Calculated properties

crystal; system; functional; remark; result
H₃PO₄-assisted Si-Ge hydrolysis step in aqueous etching of SiGe (modeled by the SiH₂(GeH₃)-GeH₃ cluster); microsolvated by 3 additional H2O, c(etchant) = 1 mol/L, direct path without an adduct; LC-ωPBE-D3(BJ)/SMD//B3LYP-D4; "this method missed its lab check; ωB97M-V's barriers for Ge and SiGe are far above those from measured etch rates"; "ΔG‡ at 25 °C (maximum rise in G from the reactants or any prior minimum) 145.2 kJ/mol; lg(k/s⁻¹) per bond from Eyring theory at 25 °C and c(etchant) = 1 mol/L -12.6"
the aqueous cleavage of the Si-Si bond of Si(OH)-Si under the dimer of a nine-atom cage cut from Si(100) and capped with H (a cluster model of silicon) by water; 3 further explicit waters, in pure water, direct path with no adduct; ωB97M-V/C-PCM//B3LYP-D4; this method missed its lab check; "ΔG‡ at 25 °C (maximum rise in G from the reactants or any prior minimum) 100.6 kJ/mol; log10 of the per-bond transition state theory rate in s⁻¹ at 25 °C in pure H2O -4.8"
the aqueous cleavage of the Si-H bond of SiH(SiH3)2-H (a cluster model of silicon) by two HF; 3 further explicit waters, etchant at 1 mol/L, its parts already together, associative path; PBE0-D3(BJ)/SMD//B3LYP-D4; this method missed its lab check; "ΔG‡ at 25 °C (maximum rise in G from the reactants or any prior minimum) 90.9 kJ/mol; log10 of the reaction rate per bond in 1/s from the Eyring equation at 25 °C with the preassociated etchant complex at 1 M -3.1"
reaction of the OH⁻ anion with Si(OH)₂F–OSi(OH)₃ (model compound for SiO₂) that cleaves the Si–O linkage in water; 4 additional explicit water molecules, 1 M etchant, associative mechanism; LC-ωPBE-D3(BJ)/SMD//B3LYP-D4; this method missed its lab check; "ΔG‡ at 25 °C (maximum rise in G from the reactants or any prior minimum) 38.5 kJ/mol; lg(k/s⁻¹) per bond from Eyring theory at 25 °C and c(etchant) = 1 mol/L 6.0"
breaking of the Si-O bond in a cluster model of SiO₂, Si(OH)₂F-OSi(OH)₃, by H₃PO₄ with H₃O⁺ participation in the aqueous phase; reactants plus 3 explicit H2O, preformed etchant complex conc. 1 M, associative mechanism, alt. to lowest path found; ωB97M-V/SMD//B3LYP-D4; this method missed its lab check; ΔG‡ at 25 °C (maximum rise in G from the reactants or any prior minimum) 55.7 kJ/mol
the aqueous cleavage of the Si-O bond of Si(OH)3-OH by HF; 1 further explicit water, etchant at 1 mol/L, associative path; LC-ωPBE-D3(BJ)/SMD//B3LYP-D4; this method missed its lab check; "ΔG‡ at 25 °C (maximum rise in G from the reactants or any prior minimum) 82.4 kJ/mol; lg(k/s⁻¹) per bond from Eyring theory at 25 °C and c(etchant) = 1 mol/L -1.6"
wet chemical oxidation of the Si-Si bond of Si(SiH₃)F₂-SiH₃ (Si cluster model) with aqueous H₂O₂; 3 extra explicit H2O, [etchant] = 1 M, multistep oxidation pathway; LC-ωPBE-D3(BJ)/SMD//B3LYP-D4; this method missed its lab check; "ΔG‡ at 25 °C (maximum rise in G from the reactants or any prior minimum) 79.6 kJ/mol; lg(k/s⁻¹) per bond from Eyring theory at 25 °C and c(etchant) = 1 mol/L -1.1"
the aqueous oxidation of the Ge-Si bond of GeH(OH)2-SiH3 (a cluster model of SiGe) by H2O2; 3 further explicit waters, etchant at 1 mol/L, an alternative to the lowest path found, multistep oxidation; LC-ωPBE-D3(BJ)/SMD//B3LYP-D4; "this method missed its lab check; rough, as a constrained structure stands in for a saddle; ωB97M-V's barriers for Ge and SiGe are far above those from measured etch rates"; ΔG‡ at 25 °C (maximum rise in G from the reactants or any prior minimum) 118.9 kJ/mol
cleavage of the Si–O bond in the borosilicate glass model cluster Si(OH)₃-OB(OH)₂ by aqueous HF; 3 additional explicit H₂O, etchant at 1 mol L⁻¹, alternative pathway (associative) rather than the lowest found; ωB97M-V/C-PCM//B3LYP-D4; this method missed its lab check; ΔG‡ at 25 °C (maximum rise in G from the reactants or any prior minimum) 74.1 kJ/mol
F⁻-facilitated Si–Si hydrolysis step in aqueous silicon etching (cluster model SiH₂(SiH₃)-SiH₃); microsolvated by 3 additional H2O, c(etchant) = 1 mol/L, direct path without an adduct; ωB97M-V/C-PCM//B3LYP-D4; "this method missed its lab check; rough, as its top isn't a saddle"; "ΔG‡ at 25 °C (maximum rise in G from the reactants or any prior minimum) 100.8 kJ/mol; lg(k/s⁻¹) per bond from Eyring theory at 25 °C and c(etchant) = 1 mol/L -4.9"
In-N bond oxidation in an aqueous medium with H₂O₂ as the oxidizing agent (InN represented by an InCl₂(H₂O)-NH₂ cluster); 3 extra explicit H2O, [etchant] = 1 M, multistep oxidation pathway; LC-ωPBE-D3(BJ)/SMD//B3LYP-D4; "this method missed its lab check; the metal has fewer neighbors than in many solids, so may react far more easily than its film; the metal may hold too few waters; ωB97M-V's barriers on metals are below measured ones"; "ΔG‡ at 25 °C (maximum rise in G from the reactants or any prior minimum) 164.3 kJ/mol; lg(k/s⁻¹) per bond from Eyring theory at 25 °C and c(etchant) = 1 mol/L -16.0"
the aqueous cleavage of the Ge-Si bond of Ge(OSiH3)3-SiH3 (a cluster model of SiGe under its native oxide) by HF2⁻; 3 further explicit waters, etchant at 1 mol/L, associative path; r²SCAN-D4/SMD//B3LYP-D4; "this method missed its lab check; B3LYP-D4 and ωB97M-V disagree, so the saddle may be misplaced; ωB97M-V's barriers for Ge and SiGe are far above those from measured etch rates"; "ΔG‡ at 25 °C (maximum rise in G from the reactants or any prior minimum) 143.7 kJ/mol; lg(k/s⁻¹) per bond from Eyring theory at 25 °C and c(etchant) = 1 mol/L -12.4"
reaction of the HF₂⁻ anion with Si(OH)₃–OSiF₃ (model compound for SiO₂) that cleaves the Si–O linkage in water; 3 additional explicit water molecules, 1 M etchant, associative mechanism; ωB97M-V/SMD//B3LYP-D4; this method missed its lab check; "ΔG‡ at 25 °C (maximum rise in G from the reactants or any prior minimum) 27.5 kJ/mol; lg(k/s⁻¹) per bond from Eyring theory at 25 °C and c(etchant) = 1 mol/L 8.0; log_10 of the per-bond second-order Eyring rate constant (M⁻¹ s⁻¹) at 25 °C in the dilute limit 8.0"
the aqueous cleavage of the Si-N bond of Si(NHSiH3)(NH2)2-NH2 (a cluster model of silicon nitride) by water (helped by H3PO4); 3 further explicit waters, etchant at 1 mol/L, associative path; ωB97M-V/SMD//B3LYP-D4; "this method missed its lab check; ωB97M-V's Si-N barriers are far below those from measured etch rates"; "ΔG‡ at 25 °C (maximum rise in G from the reactants or any prior minimum) 27.0 kJ/mol; lg(k/s⁻¹) per bond from Eyring theory at 25 °C and c(etchant) = 1 mol/L 8.1"
aqueous-phase rupture of the Si–O linkage in Si(OSiH₃)₂F-OSiH₃, a cluster mimicking SiO₂, by a pair of HF molecules; explicit solvation by 3 extra waters, 1 molar etchant in preassociated form, associative channel; LC-ωPBE-D3(BJ)/SMD//B3LYP-D4; this method missed its lab check; "ΔG‡ at 25 °C (maximum rise in G from the reactants or any prior minimum) 63.5 kJ/mol; log10 of the reaction rate per bond in 1/s from the Eyring equation at 25 °C with the preassociated etchant complex at 1 M 1.7"
Si-N bond-breaking reaction between the SiON model cluster Si(OSiH₃)₂(NH₂)-NHSiH₃ and water in aqueous solution; microsolvated by 3 additional waters, in pure water, associative channel; ωB97M-V/SMD//B3LYP-D4; "this method missed its lab check; ωB97M-V's Si-N barriers are far below those from measured etch rates"; "ΔG‡ at 25 °C (maximum rise in G from the reactants or any prior minimum) 86.8 kJ/mol; log10 of the per-bond transition state theory rate in s⁻¹ at 25 °C in pure H2O -2.4"
H₃O⁺-promoted hydrolysis of the Si–F bond of Si(OH)₃-F in aqueous acid; 3 additional explicit water molecules, 1 M etchant, associative mechanism; ωB97M-V/C-PCM//B3LYP-D4; "this method missed its lab check; probably too high, as the hydronium must stay beside the bond"; "ΔG‡ at 25 °C (maximum rise in G from the reactants or any prior minimum) 103.9 kJ/mol; lg(k/s⁻¹) per bond from Eyring theory at 25 °C and c(etchant) = 1 mol/L -5.4"
the aqueous oxidation of the Si-Sn bond of SiH3-SnH3 (a cluster model of SiGeSn) by HO2⁻; 3 further explicit waters, etchant at 1 mol/L, multistep oxidation; DLPNO-CCSD(T)/CBS//B3LYP-D4 plus ωB97M-V/SMD solvation; this method missed its lab check; "ΔG‡ at 25 °C (maximum rise in G from the reactants or any prior minimum) 35.0 kJ/mol; lg(k/s⁻¹) per bond from Eyring theory at 25 °C and c(etchant) = 1 mol/L 6.7"
aqueous oxidation of the Si-Si bond of Si(GeH3)(SiH3)(OH)-SiH3 (a cluster model of SiGe) by peracetic acid; 3 extra explicit H2O, [etchant] = 1 M, multistep oxidation pathway; ωB97M-V/C-PCM//B3LYP-D4; this method missed its lab check; "ΔG‡ at 25 °C (maximum rise in G from the reactants or any prior minimum) 100.4 kJ/mol; lg(k/s⁻¹) per bond from Eyring theory at 25 °C and c(etchant) = 1 mol/L -4.8"
Si–N scission by H₃PO₄(aq) at Si(NH₂)₂-NH in cyclo-Si(NH₂)₂NH(SiH₂NH) (Si3N4 cluster model); 1 M etchant, 3 more waters treated explicitly, direct channel with no intermediate adduct, distinct from the lowest-lying path found; LC-ωPBE-D3(BJ)/SMD//B3LYP-D4; "this method missed its lab check; rough, as a constrained structure stands in for a saddle; ωB97M-V's Si-N barriers are far below those from measured etch rates"; ΔG‡ at 25 °C (maximum rise in G from the reactants or any prior minimum) 18.0 kJ/mol
the aqueous cleavage of the Ge-O bond of Ge(OH)3-OSiH3 (a cluster model of SiGe's oxide) by two HF; 3 further explicit waters, etchant at 1 mol/L, its parts already together, an alternative to the lowest path found, associative path; LC-ωPBE-D3(BJ)/SMD//B3LYP-D4; this method missed its lab check; ΔG‡ at 25 °C (maximum rise in G from the reactants or any prior minimum) 47.2 kJ/mol
splitting of the Si–Si bond of the SiGe model cluster SiH(GeH₃)(SiH₃)-SiH₃ in water with HF₂⁻ as the etching species; 1 M etchant, 3 more waters treated explicitly, direct channel with no intermediate adduct, distinct from the lowest-lying path found; ωB97M-V/SMD//B3LYP-D4; this method missed its lab check; ΔG‡ at 25 °C (maximum rise in G from the reactants or any prior minimum) 133.1 kJ/mol
oxidation of Si(SiH₃)₂(OH)-SiH₃ (a cluster analogue of silicon) at its Si-Si linkage by H₂O₂ plus HF in aqueous media; 3 further explicit waters, etchant at 1 mol/L, its parts already together, an alternative to the lowest path found, multistep oxidation; ωB97M-V/SMD//B3LYP-D4; this method missed its lab check; ΔG‡ at 25 °C (maximum rise in G from the reactants or any prior minimum) 106.6 kJ/mol
the aqueous cleavage of the Si-N bond of Si(NH2)3-NHSi(OH)3 (a cluster model of silicon nitride) by acid hydrolysis with H3O⁺; 3 further explicit waters, etchant at 1 mol/L, associative path; LC-ωPBE-D3(BJ)/SMD//B3LYP-D4; "this method missed its lab check; probably overstates the barrier, as another protonated group would leave first; ωB97M-V's Si-N barriers are far below those from measured etch rates"; "ΔG‡ at 25 °C (maximum rise in G from the reactants or any prior minimum) 62.9 kJ/mol; lg(k/s⁻¹) per bond from Eyring theory at 25 °C and c(etchant) = 1 mol/L 1.8"